DFT results

- fluorinated (1̄11) facet of m-HfO₂ (θ_F = 18.3 nm⁻²), surface O atom (bonded to 3 Hf; 3.2 Å below the adsorbate-free surface's top heavy atom; one of 2 alike) beside intact adsorbed Hf(NEtMe)4, adsorbed at a surface density of 0.76 × 10¹⁴ per cm²: r2SCAN ΔSCF on r2SCAN+rVV10 geometries (remark: its lab check passed, but had no case like this; the surface is metastable, as it has a lower form; a bond of the surface opens) EB(O 1s) (adsorbate-free surface E_vac = 0, calibrated to one experimental line) 537.65 eV, binding energy offset of the oxygen 1s photoemission peak from the substrate's own peak -0.19 eV, O 1s core-level shift excluding final-state screening, relative to the same line of the substrate -0.18 eV, final-state contribution to the O 1s core-level shift relative to the substrate peak -0.01 eV
- amorphous Ga-Zn oxide (Ga:Zn = 2:1), H atom (neighbours Ga at 1.55 Å (which has 3 O), Ga at 2.17 Å (4 O); nearest O at 2.42 and 2.63 Å) at an O vacancy with one H 3.4 Å away (charge +1; as H on metal; the missing O was bonded to 2 Ga and 1 Zn; the metals nearest to the vacant site are Ga at 1.7 Å, Ga at 2.0 Å, Zn at 2.1 Å, Ga at 3.3 Å and Zn at 3.4 Å): DFT (r2SCAN) (remark: such values missed their lab check, which had only other elements; a learned potential made the glass) quadrupolar coupling C_Q(²H) 0.074 MHz, quadrupolar asymmetry parameter ηQ 0.16
- InP(110) clean surface, reaction GeH4(g) → GeH3* + H* (dissociative adsorption; GeH3 goes to the In atom and H to the P atom) at two bonded surface atoms (bare In and bare P), slab model with a 1.47 nm² lateral cell: r2SCAN+rVV10 change in activation energy on including ZPE, with the adsorbed state as the initial state -0.11 eV, change in the transition-state energy on including ZPE, versus separated reactants -0.08 eV, change in the pre-reaction adsorption energy on including ZPE 0.03 eV, ZPE(product) − ZPE(separated reactants) 0.04 eV
- bare siloxane-reconstructed α-quartz SiO₂(0001), etch step (*O)2SiF2 + HF(g) + HF(g) → (*O)SiF3 + *OH + HF(g) (HF breaking the Si-O back bond, with a second HF as the proton's relay; once the site has reacted with 2 HF), simulation box with 1.44 nm² in-plane area: r2SCAN+rVV10 (remark: not checked against measurements; a better way to the gas may need less) desorption energy of the gas-phase product 0.39 eV
- adsorbate-free W(110), C atom (bonded to 3 H and C) of intact adsorbed BuNH2, adsorbed at a surface density of 0.88 × 10¹⁴ per cm²: PBEsol ΔSCF on r2SCAN+rVV10 geometries (remark: not checked against measurements; the hole is probably overscreened in this small cell) core-level C 1s binding-energy shift (relative to C bonded to 3 H and C in gaseous BuNH2, after adding the adsorbate-free surface's work function) -0.88 eV
- polar orthorhombic (Pca21) Hf0.5Zr0.5O2 with uncompensated vacancies on 3.12% of the O sites, clamped to the polar phase's (001) plane at -2% biaxial strain, in its own lowest orientation, one quasi-random Hf16Zr16O62 cell: DFT (r2SCAN) (remark: not checked against measurements) relative energy with respect to the ferroelectric Pca2_1 film -20.3 meV per formula unit
- GaN(101̄0) with one OH on each top Ga and one H on each top N, after 2.0 OH per nm² are replaced by Cl, reaction OH(surface) + 1/2 Cl2(g) → Cl(surface) + 1/2 O2(g) + 1/2 H2(g), periodic surface cell, 0.99 nm² in area: rev-vdW-DF2//r2SCAN+rVV10 (remark: not checked against measurements) average reaction energy from zero to this coverage 1.05 eV
- extra hydrogen atom in an interstitial position near the Al₂O₃/SiC(0001) boundary (4H polytype), 5.1 Å inside 4H-SiC at interface 2 with Al₂O₃ (C face, (0001̄)), bonds to 1 C plus 1 Si in the +1 charge state and to 3 Si in the -1 charge state: TASK (remark: one site in one model; shallow levels aren't counted) stable charge state at the VBM of 4H-SiC 1 e, stable charge state for EF at the 4H-SiC conduction band minimum -1 e
- 4H-SiC in P6₃mc, complex formed by oxygen replacing carbon and nitrogen replacing carbon (O_C–N_C), 4H polytype, charge -1, on the C site with 4 Si at 1.89 Å and the C site with 4 Si at 1.88 to 1.90 Å, atom: N with 3 Si at 1.74 to 1.79 Å, part of the defect: PBEsol ΔSCF on r2SCAN geometries (remark: such values missed their lab check) N 1s core-level binding energy shift relative to substitutional N on the C site in charge state +1 -2.35 eV
- hydroxylated rutile SnO2(110), with 4.7 terminal OH and 4.7 bridging OH per nm², ordered monolayer of the aminosilane C14H16F17NSi (O-H* + R-SiMe2(NMe2) → O-SiMe2R* + HNMe2, R = 1H,1H,2H,2H-perfluorodecyl), surface density 2.33 molecules per nm², 1 in each cell: rev-vdW-DF2 (remark: this kind of calculation missed its lab check; sensitive to the slab's thickness; such tilts were far too large) off-normal tilt of the molecular chains 48 degrees
- reaction MoCp(CO)2(NO)* + O* → Mo(CO)2(NO)* + cyclo[CH(O)CHCHCHCH]* on Mo(321) precovered with 10.8 O per nm², slab area 1.67 × 10⁻¹⁴ cm² per cell: rev-vdW-DF2 (remark: this method missed its lab check on clean surfaces' barriers; the surface itself rearranges; the layer rearranges into a higher form than its reference, and a lower one may exist; only an estimate, as no saddle converged) ETS − EIS, with the reactants adsorbed separately as the initial state 5.57 eV
- AlAs in F4̄3m, knocked-on arsenic atom, PKA bonded to 4 Al, 144-atom supercell, 0 K, recoil along [0.75 0.4 1], 54° from the direction to a bonded neighbor, impact parameter 1.4 Å relative to the As atom 3.8 Å ahead: r2SCAN molecular dynamics peak displacement of the struck atom (17.2 eV recoil) 6.08 Å
- diamond cubic Si, complex formed by zinc at a substitutional site and tin at a substitutional site (Zn_Si–Sn_Si), most stable configuration of each charge state: DFT (r2SCAN) relaxation volume at charge -2, Fermi level at the top of the valence band 12.4 Å^3, ΔV_rel (q = -2, EF = EC) 18.1 Å^3, change in formation energy per unit tensile biaxial strain in the (001) plane for charge state -2 with the Fermi level at the valence band maximum -95 meV/%, strain derivative of the defect formation energy for uniaxial stress along [110] (tensile strain positive), charge state -2, EF at the VBM, minimum over defect orientations -48 meV/%, maximum strain derivative of the defect formation energy over orientations, uniaxial tension along [110], charge state -2, Fermi level at the VBM -41 meV/%
- Ga-Zn-O in the amorphous phase (Ga:Zn at. ratio 1:2), Ga atom (bonded to 4 O; 3.72 Å from the defect) at an O vacancy with one H 2.1 Å away (charge +1; as H on metal; the missing O was bonded to 3 Ga; the metals nearest to the vacant site are Ga at 1.9 Å, Ga at 2.2 Å, Ga at 2.4 Å, Zn at 2.6 Å and Zn at 2.7 Å): DFT (r2SCAN) (remark: not checked against measurements; a learned potential made the glass; without the cell's charged background, about 0.2 eV higher per unit of positive charge; with the core hole its sign may differ) ΔEB(Ga 1s, initial state) with respect to the pristine-film Ga average 0.07 eV, Ga 1s binding energy shift without final-state effects, relative to the same atom in the absence of the defect 0.02 eV
- gas-phase reaction RuOF₄ + CH₃OH → RuO(CH₃O)F₃ + HF: r2SCAN-D4//ωB97X-D3(BJ) (remark: the same calculation in ωB97M-V missed its lab check on activation energies) H(TS) − H(separated reactants) at 298 K on the singlet (S = 0) surface -28.5 kJ mol⁻¹
- beta-Si3N4 in P63/m, Rh on Si's site, charge -2, spin 3/2, about Cs symmetry, nucleus: Rh with 4 N at 2.00 to 2.07 Å, part of the defect and with the most spin: hybrid DFT (HSE06) (remark: transition-metal guests' couplings missed their lab check; the orbital term is left out, and may be large) smallest-magnitude principal value of the ¹⁰³Rh hyperfine tensor 30.3 MHz, principal component of the ¹⁰³Rh A tensor intermediate in absolute value 39.5 MHz, rhodium-103 principal hyperfine constant largest in magnitude 47.1 MHz, A_iso core-polarization term for ¹⁰³Rh 13.0 MHz
- subsurface C interstitial at the Ru(101̄5) stepped surface, areal carbon concentration 1.0 nm⁻², lowest-energy configuration with the atom 2.15–4.3 Å below the surface: rev-vdW-DF2 (remark: this method missed its lab check on pure metals) energy of absorption of carbon with respect to gaseous CH₄ minus 2 H₂ (negative when exothermic) 2.62 eV, ΔE relative to on-surface C 1.60 eV
- HfF₄(100) facet, ligand transfer F* + SiBr4 → Br* + SiFBr3, which hands Br to a top Hf atom (originally bonded to 6 F), periodic surface cell, 1.52 nm² in area: HSE06-D3(BJ)//r2SCAN+rVV10 (remark: not checked against measurements) adsorption energy E_ads prior to reaction, with negative values for exothermic adsorption -0.63 eV, energy of reaction from the isolated reactants to the adsorbed products, without desorption -0.72 eV, energy of the separated products relative to the separated reactants, in the most stable surface configuration found -0.28 eV
- the reaction IrCp(CO)2* → IrCp(CO)* + CO* on Ir(211) precovered with 7.7 O per nm², 1.82 nm² cell: harmonic transition-state theory on rev-vdW-DF2 (remark: this method missed its lab check on clean surfaces' barriers; may be too fast, as any rise to the separated fragments isn't counted) log10 of the probability of reaction per impinging gas molecule at 300 °C, provided the layer does not block it 0.0
- non-crystalline InGaZnO₄ formed by cooling at 270 kelvin per picosecond, O atom (neighbours Zn at 2.01 Å (which has 4 O), Zn at 2.05 Å (4 O), Zn at 2.05 Å (4 O), In at 2.19 Å (6 O)), quenched structure 5, no defects, broadening of 1 eV, energy axis shifted so the ZnO peak matches experiment: r2SCAN with a full core hole (remark: not checked against measurements; a learned potential made the glass) O K-edge XAS peak cross-section (1st of 4 peaks) 0.86 Mb, maximum cross-section σ_max of O K-edge absorption peak 2 of 4 0.83 Mb, O K-edge absorption cross section at the 3rd of 4 peaks 0.54 Mb, O K-edge NEXAFS peak height (absolute cross section, 4th of 4 peaks) 0.38 Mb
- monoclinic ZrO₂ in P2₁/c, iridium replacing zirconium (Ir_Zr), charge 0, spin 1/2, about C1 symmetry, nucleus: Zr with 7 O at 2.06 to 2.32 Å, 3.36 Å from the atom with the most spin: PBEsol on HSE06 geometries (remark: not checked against measurements) quadrupole interaction constant eQV_zz/h for zirconium-91 -24.9 MHz
- amorphous In-Ga-Zn oxide (In:Ga:Zn = 2:1:3), Zn atom (bonded to 4 O at 1.95 to 2.02 Å), defect-free, quenched sample 4: DFT (r2SCAN) (remark: such values missed their lab check; a learned potential made the glass) ⁶⁷Zn NQCC (C_Q) 13.4 MHz, quadrupolar asymmetry parameter ηQ 0.70
- gaseous Ge(hmds)(OH), name: (bis(trimethylsilyl)amido)(hydroxo)germanium: ωB97M-V//ωB97X-D3(BJ) energy change on structural relaxation of the cation after vertical ionization -0.71 eV
- SiH4 adsorbed on Si-terminated IrSi(011) (axes b < a < c) precovered with 2.5 CH2CHCH2 per nm², 1.57 nm² cell: rev-vdW-DF2 (remark: this method missed its lab check on clean surfaces; an adsorbed state may be short-lived) E_ads − E_ads(clean surface), positive if weaker 0.00 eV
- reaction AlCl* + H* → Al* + HCl* on Al/Cu-terminated η2-CuAl(001) (axes b < c < a): r2SCAN+rVV10//rev-vdW-DF2 (remark: the same calculation in rev-vdW-DF2 missed its lab check) ETS − EIS, with the reactants adsorbed separately as the initial state 1.86 eV
- surface reaction Al(CH₃)₃I* + Cu* → Al(CH₃)₂I* + Cu(CH₃)* on θ-CuAl₂(101) with a mixed Al/Cu surface termination: harmonic transition-state theory on r2SCAN+rVV10//rev-vdW-DF2 (remark: the same calculation in rev-vdW-DF2 missed its lab check on barriers; an adsorbate has partly split; the saddle is only one stage's, and another may be higher; DFT didn't follow the whole path) common logarithm of the rate constant of the back reaction in s⁻¹ per site, at 300 °C and unit coverages 3.2
- AlTa₂C in P6₃/mmc, germanium interstitial (Geᵢ): RPBE on r2SCAN geometries (remark: not checked against measurements) heat of solution of Ge from bulk germanium 2.48 eV
- w-AlN, complex formed by titanium replacing aluminum and lithium replacing aluminum (Ti_Al–Li_Al), charge +1, spin 1, about C1 symmetry, nucleus: Al with 4 N at 1.87 to 1.89 Å, 4.61 Å from the atom with the most spin: PBEsol on HSE06 geometries (remark: the ground state is unsure; the isotropic part lacks core polarization) isotropic component of the aluminum-27 hyperfine interaction -9.74 MHz, ²⁷Al dipolar hyperfine coupling b (A∥ = a_iso + 2b) 0.52 MHz
- alpha-Al₂O₃ in R3̄c, complex formed by the oxygen self-interstitial and gallium replacing aluminum (Oᵢ–Ga_Al), charge +1, spin 1/2, about C1 symmetry, nucleus: O with 3 Al at 1.87 to 2.01 Å and 1 Ga at 2.06 Å, 3.39 Å from the atom with the most spin: hybrid DFT (HSE06) p-projected spin magnetization within the atom's PAW sphere 0.026 electrons
- single tin adatom at an A-type step, with its square microfacet, on Rh(111): transition-state theory on r2SCAN+rVV10 with PBEsol's prefactor (remark: this method missed its lab check on barriers; the slab's magnetism may be an artefact; only a scale, as the barrier is under 3 kT) on-terrace surface-diffusion hopping rate per path at 250 °C 8.7e+10 s⁻¹, on-terrace surface-diffusion hopping rate per path at 400 °C 1.6e+11 s⁻¹
- GaAs(110) clean surface, reaction Bi(CH3)3(g) → Bi(CH3)2* + CH3* (dissociative adsorption; Bi(CH3)2 goes to the As atom and CH3 to the Ga atom) at two bonded surface atoms (bare Ga and bare As), slab model with a 1.35 nm² lateral cell: r2SCAN+rVV10 (remark: this method missed its lab check on barriers) Ea (relative to the adsorbed state) 1.19 eV, ETS − E(separated reactants) 0.29 eV, reverse barrier 1.89 eV, energetic span δE, max(Ej − Ei) with state j after state i 1.19 eV